DFT results

Li$_{3}$Ag$_{2}$Cu (space group Amm2, no. 38), -3% biaxial strain parallel to (001) by optB86b-vdW -> density of states N(E) averaged over approximately E$_{F}$ ± 0.2 eV 0.319 states/eV per atom